Calculations on Ag2BiAsO6 [C2] with hybrid DFT (HSE06) yield a volume of 13.9 Å³ per atom. Calculations on Sr2FeTaO6 [Fm-3m] with PET-OMat-S (machine-learned potential) (remark: not the ground state; without LO-TO splitting) yield a top optical phonon of 866 cm⁻¹. Calculations on tetragonal yttrium niobate [I41/a] with DFT-PBEsol (remark: doubtful: the cell is unstable against strain in DFT) yield an elastic constant C11 of 255.4 GPa, an elastic constant C12 of 130.6 GPa, an elastic constant C13 of 68.18 GPa, an elastic constant C33 of 214.7 GPa and an elastic constant C44 of 34.34 GPa. With DFT-PBEsol, we obtain for CsAgSeF6 [P312] a bulk modulus of 21 GPa. With hybrid DFT (HSE06), we obtain for InAl5P6 [R3] a calculated band gap of 2.59 eV. Calculations on VIrCo [P63/mmc] (-1.5% biaxial strain in the (0001) plane) with DFT (r2SCAN) yield a lowest optical phonon at the zone centre (negative if imaginary) of 133.8 cm⁻¹. With DFT (r2SCAN), we obtain for ordered Si0.5Ge0.25Sn0.25 [P3m1] a lowest optical phonon at the zone centre (negative if imaginary) of 48.70 cm⁻¹. Calculations on Mn3WB8 [Fmmm] with DFT (r2SCAN) yield a density of 7.136 g/cm³, a mean distance to the nearest neighbour of 1.937 Å, a lattice constant a of 6.036 Å, a lattice constant b of 6.465 Å, a lattice constant c of 10.38 Å and a mean distance from Mn to its 12 nearest neighbours of 2.371 Å.